DFT results

compound; symmetry; case; measured; functional; remark; electron effective mass m* [m_e]
cubic CaZrO3; Pm-3m, No. 221; -; -; DFT-LDA; -; 0.49
zinc-blende CdTe; -; +1.2% uniaxial strain along [110]; unstrained CdTe (zincblende, F-43m): electron mass = 0.096 m_e (298 K); GLLB-SC; -; 0.08
monoclinic Al3Nb3N8; Pm, No. 6; -; -; rev-vdW-DF2; -; 1.08
wurtzite-derived MgGeN2; -; +3% biaxial strain in the (001) plane; -; vdW-DF-cx; -; 0.23
monoclinic Pb6SSe2Te3; C2, No. 5; -; -; GGA-PBE; doubtful; 0.15
hexagonal ScAlN2; P-6m2, No. 187; -; -; r²SCAN; -; 0.58
rhombohedral Sn4S5Se3; R3m, No. 160; -2.25% uniaxial strain along [1-100], other dimensions held; -; DFT-LDA; doubtful: the gap is so narrow that the bands may be inverted; 0.29
trigonal Cs5RbBr6; P-3m1, No. 164; -; -; PBE+D3(BJ); -; 0.39
orthorhombic NbW2ReS8; Pmm2, No. 25; +1.6% uniaxial strain along [001]; -; GGA-PBEsol; doubtful; 0.68
rhombohedral InGa2AlO6; R3, No. 146; +0.5% uniaxial strain along [1-100]; -; SCAN; -; 0.26
tetragonal RbScTiO4; I4mm, No. 107; -; -; GGA-PBE; doubtful; 1.31
ZrTiN2O; Cm; -; -; GGA-PBE; -; 1.18
monoclinic TiGeSiO6; P2, No. 3; -3.6% uniaxial strain along [001], other dimensions held; -; GGA-PBEsol; doubtful; 3.68
tetragonal CsTlIBr; P4/mmm, No. 123; -; -; DFT-LDA; -; 0.40
rhombohedral InScZnO4; R3m, No. 160; at 12 GPa; -; DFT-LDA; -; 0.28
orthorhombic ZrGe2O6; C222, No. 21; -; -; GGA-PBEsol; -; 0.90
Pb3ZnO4; Cm; -; -; DFT-LDA; -; 0.58
monoclinic GaAl3N4; Pm, No. 6; -2% uniaxial strain along [100]; -; GGA-PBE; -; 0.28
α-Al2O3; R-3c; -3.6% biaxial strain in the (0001) plane, other dimensions held; -; GLLB-SC; -; 0.45
BaSrZr2O6; P4/mmm; -; -; GGA-PBEsol; -; 0.48
orthorhombic Sr2ZrTiO6; Pmm2, No. 25; at 4 GPa; -; GGA-PBEsol; -; 1.56
tetragonal Sr2MgGe2O7; P-42_1m, No. 113; -; -; GGA-PBEsol; -; 0.40
In3GaSe4; P3m1; -; -; PBE+D3(BJ); doubtful: the gap is so narrow that the bands may be inverted; 0.07
CaPbZrTiO6; Pmm2; -; -; GGA-PBE; doubtful; 0.82